DFT results

Formula & Space group & System & Functional & Remark & Density of states at the Fermi level [states/(eV atom)] \\
\hline
copper dialuminide (CuAl2) & I4/mcm, No. 140 & nitrogen atoms inserted at random interstitial positions, 2.9 per 100 lattice sites & LDA on PBEsol geometries & - & 0.32 \\
aluminum (Al) & Fm-3m, No. 225 & nitrogen atoms inserted at random interstitial positions, 2.9 per 100 lattice sites & r2SCAN on PBEsol geometries & - & 0.36 \\
RhAl & Pm-3m & free-standing 2.95 nm thick (110) film, 14 atomic layers & PBEsol on rescaled r2SCAN geometries & - & 0.261 \\
yttrium monosilicide (YSi) & Cmcm, No. 63 & randomly distributed Si vacancies, 6.2 per 100 lattice sites, or 12% of the Si sites & r2SCAN on PBEsol geometries & run without spin, though such a defect may be magnetic & 0.60 \\
titanium aluminide (TiAl) & P4/mmm, No. 123 & freestanding 3.05 nm thick membrane with (001) surface orientation, made, indices of the four-atom cell, 15 atomic layers, both faces Al-terminated & r2SCAN & - & 0.749 \\
molybdenum (Mo) & Im-3m, No. 229 & freestanding 1.1 nm thick membrane with (100) surface orientation, made, 7 atomic layers & RPBE on rescaled r2SCAN geometries & functionals differ widely on its moments & 1.15 \\
ruthenium aluminide (RuAl) & Pm-3m, No. 221 & random distribution of Al on the Ru sublattice, 11.8 per 100 lattice sites, or 24% of the Ru sites & LDA on PBEsol geometries & - & 0.33 \\
palladium monosilicide (PdSi) & Pnma, No. 62 & random distribution of Si on the Pd sublattice, 6.2 per 100 lattice sites, or 12% of the Pd sites & LDA on PBEsol geometries & a cell changed shape, which a film might not allow & 0.33 \\